Within GGA-PBEsol, K₂Be₂AsP (112̄0) (space group P6̄m2) (3.8 Å film) is found to have an E_vac − E_CBM of 1.9 eV.